First-principles data

[r2SCAN+rVV10//rev-vdW-DF2] H loss from SiH2I2* to give SiHI2* and H* on the Si-terminated (112) facet of tetragonal-phase MoSi2 already carrying 12.1 O adatoms per nm², 1.24 nm² cell (remark: the same calculation in rev-vdW-DF2 missed its lab check on clean surfaces' barriers; the surface itself rearranges; the layer has a lower arrangement that the search missed; may include a further rebuilding of the surface): forward activation barrier from the adsorbed reactant = 1.13 eV, transition-state energy relative to the separately adsorbed products = 1.74 eV
[rev-vdW-DF2] the reaction ZrI3* → ZrI2* + I* on Si-terminated ZrSi2(021) (axes c < a < b) (remark: this method missed its lab check): forward activation barrier from the adsorbed reactant = 0.43 eV
[optB88-vdW//rev-vdW-DF2] dissociation of adsorbed MoOCl into adsorbed MoCl and O on Mo(321) (remark: the same calculation in rev-vdW-DF2 missed its lab check): forward activation barrier from the adsorbed reactant = 0.62 eV
[optB88-vdW//rev-vdW-DF2] splitting of Al(CH3)3F* into Al(CH3)2F* and CH3* on Al-terminated γ-TiAl(110) (remark: the same calculation in rev-vdW-DF2 missed its lab check): forward activation barrier from the adsorbed reactant = 0.18 eV
[rev-vdW-DF2] *SiHBr → *SiBr + *H on TaSi2(10-12) (Si-terminated) (remark: this method missed its lab check; the surface itself rearranges): forward activation barrier from the adsorbed reactant = 0.10 eV
[r2SCAN+rVV10//rev-vdW-DF2] the reaction SiI2* → SiI* + I* on Ni/Si-terminated NiSi(111) (remark: the same calculation in rev-vdW-DF2 missed its lab check; the surface itself rearranges; a bond is so stretched that an adsorbate may be little more than its pieces; the saddle has no imaginary mode on a rigid slab; the barrier may be too low, as DFT didn't follow the whole path): forward activation barrier from the adsorbed reactant = 0.00 eV
[RPBE//rev-vdW-DF2] the reaction SiN(C(CH3)(NCH(CH3)2))(CH(CH3)2)* → iPr-amd* + Si* on Si-terminated CoSi2(111), iPr-amd: N,N'-diisopropylacetamidinate (remark: a much lower path may exist): forward activation barrier from the adsorbed reactant = 2.06 eV
[RPBE//rev-vdW-DF2] SiCl(CH3)2(ads) → SiClCH3(ads) + CH3(ads) on Ir(111): forward activation barrier from the adsorbed reactant = 0.66 eV
[rev-vdW-DF2] reaction Rh(cod)(Cp)* → Rh(cod)* + (Cp)* on Rh(111) precovered with 3.8 NH per nm², 1.57 nm² cell, cod: 1,5-cyclooctadiene (remark: this method missed its lab check on clean surfaces' barriers; only an estimate, as no saddle converged): forward activation barrier from the adsorbed reactant = 0.83 eV
[r2SCAN+rVV10//rev-vdW-DF2] dissociation of adsorbed CH2CHCHCH2 into adsorbed CH2CHCHCH and H on Ru(10-11) (remark: the same calculation in rev-vdW-DF2 missed its lab check): forward activation barrier from the adsorbed reactant = 0.31 eV, E_TS − E(gas-phase reactant) = -2.88 eV
[optB88-vdW//rev-vdW-DF2] dissociation of adsorbed NiHCl into adsorbed NiCl and H on Ni(111) (remark: the same calculation in rev-vdW-DF2 missed its lab check): forward activation barrier from the adsorbed reactant = 0.26 eV
[rev-vdW-DF2] reaction NO* → N* + O* on the N/Ti-terminated TiN(100) surface (remark: this method missed its lab check): forward activation barrier from the adsorbed reactant = 0.88 eV
[RPBE//rev-vdW-DF2] reaction Ru(acac)3* → Ru(CH3C(O)CC(CH3)O)(acac)2* + H* on Al-terminated RuAl(100) precovered with 1.2 acac per nm², 1.61 nm² cell, acac: acetylacetonate (remark: the barrier may be too high, as the path starts above the reactants' lowest state): forward activation barrier from the adsorbed reactant = 2.86 eV, transition-state destabilization relative to the clean surface, both energies referenced to the gas (positive = less stable) = 0.18 eV
[optB88-vdW//rev-vdW-DF2] reaction CHCHCHC* → CHCHC* + CH* on Ru/Si-terminated CsCl-type RuSi(110) (remark: the same calculation in rev-vdW-DF2 missed its lab check): forward activation barrier from the adsorbed reactant = 1.63 eV
[optB88-vdW//rev-vdW-DF2] the reaction SiH2Cl2* → SiH2Cl* + Cl* on Ni-terminated δ-Ni2Si(100) (axes b < a < c) (remark: the same calculation in rev-vdW-DF2 missed its lab check; it probably has a faster way to split): forward activation barrier from the adsorbed reactant = 0.60 eV, E_TS − E(gas-phase reactant) = -1.13 eV
[RPBE//rev-vdW-DF2] surface reaction chain-C6(ads) → CCCCC(ads) + C(ads) on the Al-terminated (110) surface of Al3Ti, chain-C6: a chain of bare carbon atoms (remark: the barrier may be too low, as DFT didn't follow the whole path): forward activation barrier from the adsorbed reactant = 1.35 eV
[RPBE//rev-vdW-DF2] reaction Al(acac)(CH3)* → Al(acac)* + CH3* on Cu(111), acac: acetylacetonate: forward activation barrier from the adsorbed reactant = 1.05 eV
[RPBE//rev-vdW-DF2] conversion of the SiCl2OC(CH3)(CHC(CH3)(O)) adsorbate to acetylacetonate and SiCl2 adspecies at the Si-terminated (111) face of NiSi2, acac: acetylacetonate: forward activation barrier from the adsorbed reactant = 1.27 eV
[RPBE//rev-vdW-DF2] reaction chain-C6* → CCCC* + C2* on Si-terminated IrSi(011) (axes b < a < c), chain-C6: a chain of bare carbon atoms: forward activation barrier from the adsorbed reactant = 2.12 eV
[r2SCAN+rVV10//rev-vdW-DF2] dissociation step Mo(HBr)N(ad) → MoN(ad) + HBr(ad) on β-Mo2N(001) with mixed Mo/N termination (remark: the same calculation in rev-vdW-DF2 missed its lab check; the top lies below the separated reactants or products): forward activation barrier from the adsorbed reactant = 0.27 eV
[RPBE//rev-vdW-DF2] the reaction cyclo[CH(SiH)CHCHCHCH]* → (Cp)* + SiH* on Si-terminated Mo3Si(110): forward activation barrier from the adsorbed reactant = 0.88 eV
[optB88-vdW//rev-vdW-DF2] O atom transfer from adsorbed CH3CCHC(CH2)O to the Al-terminated θ-CuAl2(001) surface, leaving CH3CCHCCH2* (remark: the same calculation in rev-vdW-DF2 missed its lab check): forward activation barrier from the adsorbed reactant = 0.83 eV
[RPBE//rev-vdW-DF2] reaction Ir(cyclo[C(CHCH3)CHCHCHCH])(cod)* → Ir(cod)* + cyclo[C(CHCH3)CHCHCHCH]* on Al/Ir-terminated IrAl(110), cod: 1,5-cyclooctadiene: forward activation barrier from the adsorbed reactant = 0.08 eV
[RPBE//rev-vdW-DF2] CCHCHCC(ads) → CHCC(ads) + CHC(ads) on mixed-terminated (Al/Co) CoAl(110): forward activation barrier from the adsorbed reactant = 1.89 eV